Simulation summary

1. isolated slab with 6 metal-atom layers built from bulk ferroelectric Pca21 ZrO2 in the (001) orientation, polar axis c, 1×2 cell, with 2 × (OH⁻ added on the positive face and H⁺ added on the negative face), doped with 1 La for Zr and 1 interstitial H per 53 Å² cell, dopants in the outermost cation layer at the polarization's positive face: PBEsol on r2SCAN+rVV10 geometries (remark: not checked against measurements; sensitive to the arrangement of H) change in vacuum-level offset upon doping (positive-polarization face minus negative-polarization face) -0.31 eV